Simulation summary

GGA-PBEsol gives Fe5Co3PdNi (space group P4mm, No. 99) a lattice parameter a of 2.691 angstrom, a c of 15.80 angstrom, a D_calc of 9.016 g/cm³, an average nearest-neighbor distance ⟨dNN⟩ of 2.442 angstrom and a shortest interatomic distance d_min of 2.390 angstrom.
GGA-PBEsol gives a neutral Ga(Zn) center in BaZn2GaP (space group I4mm, No. 107) (25-atom cell) an electronic density of states near the Fermi level (within about 0.4 eV) of 0.224 states/eV per atom.